When the Ga–La complex (Ga$_{\mathrm{Zr}}$–La$_{\mathrm{Zr}}$) in monoclinic zirconia (charge -1, spin 1/2, about C1 symmetry, nucleus: Zr with 7 O at 2.07 to 2.22 Å, 2.18 Å from the atom with the most spin) is calculated with r²SCAN on HSE06 geometries (remark: this charge is never the stable one; the isotropic part is numerically unsure by about 3 MHz; the isotropic part lacks core polarization; in a test radical the isotropic part was over 25% off the all-electron value), the isotropic ⁹¹Zr hyperfine coupling a is 5.79 MHz.